DFT results

Q: What does r²SCAN+rVV10 give for the band of the bend of OH bonded to Hf and Si (one mode per cell) at the reacting site after the step O-Hf(NEtMe)(OH)2* + H2O → O-Hf(OH)3* + HNEtMe (earlier: Hf(NEtMe)4 binds at O-H and loses NEtMe as HNEtMe, then H2O replaces the grafted group's NEtMe with OH, releasing HNEtMe (twice)) on hydroxylated α-cristobalite SiO<sub>2</sub>(101) (single silanols, 4.9 OH/nm²) (in-plane cell area of 1.6 nm²) (remark: such values missed their lab check in r2SCAN+rVV10; the product may have lower forms)?
A: The wave number (harmonic) is 1009 1/cm.